First-principles data

Task: estimate the r²SCAN result for Mg<sub>2</sub>Ti<sub>2</sub>NbN<sub>5</sub> (Pnma).
Answer: ΔE<sub>f</sub> -1.57 eV per atom

Task: estimate the r²SCAN+rVV10 result for LaH(CN<sub>2</sub>) (Cmcm).
Answer: ΔE<sub>f</sub> -0.89 eV per atom